Computed values

| Compound | Symmetry | Case | Method | Specific surface energy [J/m^2] |
|---|---|---|---|---|
| Hf-V compound HfV₂ | P6₃/mmc | (11-22) surface plane | r²SCAN | 2.0 |